Computed values

gadolinium pyrosilicate (C2/m), 10 GPa / rigid-ion Morse (force field) (remark: without LO-TO splitting) / highest-frequency Γ mode without LO–TO splitting: 1035 cm-1
SrMg2As2 (P-3m1) / PBEsol (remark: without LO-TO splitting) / highest-frequency Γ mode without LO–TO splitting: 266 cm-1